According to Boltzmann equation in r2SCAN+rVV10, monoclinic Ge3As2P (space group C2/m) (remark: relaxed again to an a axis 8% shorter than its try's) has a share of the lattice thermal conductivity that is tunnelling between modes at 300 K by the Boltzmann equation in r2SCAN of 0.36 %, a ratio of the best direction's lattice thermal conductivity to the worst's at 300 K by the Boltzmann equation in r2SCAN of 14.24, a lattice thermal conductivity in its worst direction at 300 K by the Boltzmann equation in r2SCAN of 2.38 W/(m K) and a mean width of the phonons, as a share of their frequency, at 300 K by the Boltzmann equation in r2SCAN of 0.39 %.
At the Boltzmann equation in r2SCAN level, trigonal CaMg2N2 (space group P-3m1) shows a share of the lattice thermal conductivity that is tunnelling between modes at 300 K by the Boltzmann equation in r2SCAN of 2.06 %, a ratio of the lattice thermal conductivity in r2SCAN at 300 K in the best direction to that in the worst of 1.27, a lattice thermal conductivity in r2SCAN at 300 K in the worst direction of 12.8 W/(m K), a mean width of the phonons, as a share of their frequency, in r2SCAN at 300 K of 1.6 % and a mean lattice thermal conductivity at 300 K by the Boltzmann equation in r2SCAN of 15.14 W/(m K).